- CrSiP2N6 (Cm): r2SCAN density 4.24 g/cm3, signed distance to the hull of all other phases (positive above) 117 meV atom⁻¹, cohesion energy 4.95 eV/atom, N(EF) 0.03 per eV per atom
- KMn₂As₂ (I4/mmm): r2SCAN heat of formation -0.62 eV/atom